DFT results

Compound & Space group & Functional & Result \\
\hline
Pd2CuSn & Fm-3m & r²SCAN & plasma frequency 7.76 eV; rms Fermi velocity 9.89 ×10⁵ m/s; resistivity times mean free path 8.08 ×10⁻¹⁶ Ω m² \\
Ti4PSe5 & C2/m & r²SCAN & plasma frequency 2.31 eV; rms Fermi velocity 3.02 ×10⁵ m/s; resistivity times mean free path 29.9 ×10⁻¹⁶ Ω m²; lowest plasma frequency 1.35 eV; highest plasma frequency 2.96 eV; resistivity times mean free path along best axis 18.9 ×10⁻¹⁶ Ω m² \\
Ac4RhIr2 & C2/m & r²SCAN & plasma frequency 3.59 eV; rms Fermi velocity 5.50 ×10⁵ m/s; resistivity times mean free path 21.7 ×10⁻¹⁶ Ω m²; lowest plasma frequency 3.26 eV; highest plasma frequency 3.76 eV; resistivity times mean free path along best axis 19.8 ×10⁻¹⁶ Ω m² \\
NiPtSi & Pnma & r²SCAN & plasma frequency 5.59 eV; rms Fermi velocity 5.48 ×10⁵ m/s; resistivity times mean free path 10.1 ×10⁻¹⁶ Ω m²; lowest plasma frequency 4.47 eV; highest plasma frequency 6.19 eV; resistivity times mean free path along best axis 7.59 ×10⁻¹⁶ Ω m² \\
VCrC2 & R-3m & r²SCAN & plasma frequency 2.67 eV; rms Fermi velocity 2.93 ×10⁵ m/s; resistivity times mean free path 21.5 ×10⁻¹⁶ Ω m²; lowest plasma frequency 2.51 eV; highest plasma frequency 2.96 eV; resistivity times mean free path along best axis 17.7 ×10⁻¹⁶ Ω m² \\
Hf6NiBi2 & P-62m & r²SCAN & plasma frequency 3.28 eV; rms Fermi velocity 3.95 ×10⁵ m/s; resistivity times mean free path 18.4 ×10⁻¹⁶ Ω m²; lowest plasma frequency 1.50 eV; highest plasma frequency 5.27 eV; resistivity times mean free path along best axis 7.26 ×10⁻¹⁶ Ω m² \\
Sr2Pt4CuP3 & P-4m2 & r²SCAN & plasma frequency 4.17 eV; rms Fermi velocity 5.50 ×10⁵ m/s; resistivity times mean free path 15.9 ×10⁻¹⁶ Ω m²; lowest plasma frequency 2.98 eV; highest plasma frequency 4.66 eV; resistivity times mean free path along best axis 12.7 ×10⁻¹⁶ Ω m² \\
La6NiRhIr2 & R3 & r²SCAN & plasma frequency 2.30 eV; rms Fermi velocity 2.82 ×10⁵ m/s; resistivity times mean free path 28.1 ×10⁻¹⁶ Ω m²; lowest plasma frequency 2.25 eV; highest plasma frequency 2.40 eV; resistivity times mean free path along best axis 26.9 ×10⁻¹⁶ Ω m² \\
Y2ZrGe2 & P4/mbm & r²SCAN & plasma frequency 1.59 eV; rms Fermi velocity 2.00 ×10⁵ m/s; resistivity times mean free path 44.2 ×10⁻¹⁶ Ω m²; lowest plasma frequency 1.55 eV; highest plasma frequency 1.61 eV; resistivity times mean free path along best axis 41.5 ×10⁻¹⁶ Ω m² \\
Li2Pd & P6/mmm & r²SCAN & plasma frequency 6.03 eV; rms Fermi velocity 9.18 ×10⁵ m/s; resistivity times mean free path 12.7 ×10⁻¹⁶ Ω m²; lowest plasma frequency 4.64 eV; highest plasma frequency 8.12 eV; resistivity times mean free path along best axis 7.31 ×10⁻¹⁶ Ω m² \\
TaMnCoRu & F-43m & r²SCAN & plasma frequency 2.68 eV; rms Fermi velocity 3.85 ×10⁵ m/s; resistivity times mean free path 29.6 ×10⁻¹⁶ Ω m²; spin polarisation of current 48 % \\
Y2InC & P63/mmc & r²SCAN & plasma frequency 3.29 eV; rms Fermi velocity 3.78 ×10⁵ m/s; resistivity times mean free path 28.9 ×10⁻¹⁶ Ω m²; lowest plasma frequency 0.65 eV; highest plasma frequency 4.01 eV; resistivity times mean free path along best axis 20.8 ×10⁻¹⁶ Ω m² \\
HfRhGe2 & Pbam & r²SCAN & plasma frequency 2.11 eV; rms Fermi velocity 2.27 ×10⁵ m/s; resistivity times mean free path 27.0 ×10⁻¹⁶ Ω m²; lowest plasma frequency 1.78 eV; highest plasma frequency 2.34 eV; resistivity times mean free path along best axis 23.9 ×10⁻¹⁶ Ω m² \\
Hf3Po2 & I4/mmm & r²SCAN+rVV10 & plasma frequency 2.97 eV; rms Fermi velocity 3.83 ×10⁵ m/s; resistivity times mean free path 23.1 ×10⁻¹⁶ Ω m²; lowest plasma frequency 1.18 eV; highest plasma frequency 3.54 eV; resistivity times mean free path along best axis 16.6 ×10⁻¹⁶ Ω m² \\
La6ScIn & P4/mmm & r²SCAN & plasma frequency 2.17 eV; rms Fermi velocity 2.39 ×10⁵ m/s; resistivity times mean free path 26.9 ×10⁻¹⁶ Ω m² \\
Sr6RhPd2 & P21/c & r²SCAN & plasma frequency 2.14 eV; rms Fermi velocity 3.26 ×10⁵ m/s; resistivity times mean free path 37.5 ×10⁻¹⁶ Ω m²; lowest plasma frequency 1.89 eV; highest plasma frequency 2.39 eV; resistivity times mean free path along best axis 32.0 ×10⁻¹⁶ Ω m² \\
BaCuSn2Se4 & Cmcm & r²SCAN+rVV10 & plasma frequency 2.27 eV; rms Fermi velocity 4.19 ×10⁵ m/s; resistivity times mean free path 41.6 ×10⁻¹⁶ Ω m²; lowest plasma frequency 1.95 eV; highest plasma frequency 2.81 eV; resistivity times mean free path along best axis 26.9 ×10⁻¹⁶ Ω m² \\
Ca3Ag2Au9 & Immm & r²SCAN & plasma frequency 4.16 eV; rms Fermi velocity 7.70 ×10⁵ m/s; resistivity times mean free path 23.4 ×10⁻¹⁶ Ω m²; lowest plasma frequency 3.58 eV; highest plasma frequency 4.95 eV; resistivity times mean free path along best axis 16.3 ×10⁻¹⁶ Ω m² \\
Ag2Pd3O8 & C2/m & r²SCAN & plasma frequency 0.94 eV; rms Fermi velocity 1.08 ×10⁵ m/s; resistivity times mean free path 65.0 ×10⁻¹⁶ Ω m²; lowest plasma frequency 0.61 eV; highest plasma frequency 1.29 eV; resistivity times mean free path along best axis 38.4 ×10⁻¹⁶ Ω m² \\
MgAl2Ge2 & P-3m1 & r²SCAN & plasma frequency 1.23 eV; rms Fermi velocity 3.53 ×10⁵ m/s; resistivity times mean free path 125 ×10⁻¹⁶ Ω m²; lowest plasma frequency 1.15 eV; highest plasma frequency 1.38 eV; resistivity times mean free path along best axis 97.8 ×10⁻¹⁶ Ω m² \\
HfBi & Cmcm & r²SCAN & plasma frequency 2.39 eV; rms Fermi velocity 3.36 ×10⁵ m/s; resistivity times mean free path 30.6 ×10⁻¹⁶ Ω m²; lowest plasma frequency 1.96 eV; highest plasma frequency 2.60 eV; resistivity times mean free path along best axis 25.8 ×10⁻¹⁶ Ω m² \\
LaNiRhAsP & P4/nmm & r²SCAN & plasma frequency 2.75 eV; rms Fermi velocity 4.03 ×10⁵ m/s; resistivity times mean free path 29.9 ×10⁻¹⁶ Ω m²; lowest plasma frequency 2.33 eV; highest plasma frequency 2.94 eV; resistivity times mean free path along best axis 24.2 ×10⁻¹⁶ Ω m² \\
MgNbRu2 & P4/mmm & r²SCAN & plasma frequency 5.52 eV; rms Fermi velocity 5.66 ×10⁵ m/s; resistivity times mean free path 10.3 ×10⁻¹⁶ Ω m²; lowest plasma frequency 4.96 eV; highest plasma frequency 6.51 eV; resistivity times mean free path along best axis 8.33 ×10⁻¹⁶ Ω m² \\
Fe5Ni3 & Fmmm & r²SCAN & plasma frequency 6.07 eV; rms Fermi velocity 5.09 ×10⁵ m/s; resistivity times mean free path 9.48 ×10⁻¹⁶ Ω m²; lowest plasma frequency 6.02 eV; highest plasma frequency 6.17 eV; resistivity times mean free path along best axis 9.21 ×10⁻¹⁶ Ω m² \\
ScHfFeRu & F-43m & r²SCAN & plasma frequency 4.07 eV; rms Fermi velocity 4.04 ×10⁵ m/s; resistivity times mean free path 13.0 ×10⁻¹⁶ Ω m² \\
Mn2MoGa & P4/mmm & r²SCAN & plasma frequency 3.76 eV; rms Fermi velocity 3.58 ×10⁵ m/s; resistivity times mean free path 14.0 ×10⁻¹⁶ Ω m²; lowest plasma frequency 3.65 eV; highest plasma frequency 3.97 eV; resistivity times mean free path along best axis 13.6 ×10⁻¹⁶ Ω m² \\
Au2In3 & P63/mmc & r²SCAN & plasma frequency 6.42 eV; rms Fermi velocity 9.86 ×10⁵ m/s; resistivity times mean free path 12.5 ×10⁻¹⁶ Ω m²; lowest plasma frequency 5.44 eV; highest plasma frequency 6.86 eV; resistivity times mean free path along best axis 11.5 ×10⁻¹⁶ Ω m² \\
Mn2RhPt & P4/mmm & r²SCAN & plasma frequency 4.08 eV; rms Fermi velocity 3.07 ×10⁵ m/s; resistivity times mean free path 10.6 ×10⁻¹⁶ Ω m²; lowest plasma frequency 3.39 eV; highest plasma frequency 4.38 eV; resistivity times mean free path along best axis 9.15 ×10⁻¹⁶ Ω m² \\
WFe2B & Cmcm & r²SCAN & plasma frequency 2.07 eV; rms Fermi velocity 2.03 ×10⁵ m/s; resistivity times mean free path 24.4 ×10⁻¹⁶ Ω m²; lowest plasma frequency 1.94 eV; highest plasma frequency 2.21 eV; resistivity times mean free path along best axis 22.0 ×10⁻¹⁶ Ω m² \\
Ni4Ga3Al & R3 & r²SCAN & plasma frequency 3.14 eV; rms Fermi velocity 3.82 ×10⁵ m/s; resistivity times mean free path 19.8 ×10⁻¹⁶ Ω m²; lowest plasma frequency 3.07 eV; highest plasma frequency 3.17 eV; resistivity times mean free path along best axis 19.4 ×10⁻¹⁶ Ω m² \\
Li3Nb4VO12 & P1 & r²SCAN+U & plasma frequency 1.42 eV; rms Fermi velocity 2.00 ×10⁵ m/s; resistivity times mean free path 51.5 ×10⁻¹⁶ Ω m²; lowest plasma frequency 1.13 eV; highest plasma frequency 1.66 eV; resistivity times mean free path along best axis 37.8 ×10⁻¹⁶ Ω m² \\
Y2PtAu3 & Pmm2 & r²SCAN & plasma frequency 4.91 eV; rms Fermi velocity 5.70 ×10⁵ m/s; resistivity times mean free path 12.7 ×10⁻¹⁶ Ω m²; lowest plasma frequency 3.87 eV; highest plasma frequency 5.49 eV; resistivity times mean free path along best axis 10.4 ×10⁻¹⁶ Ω m² \\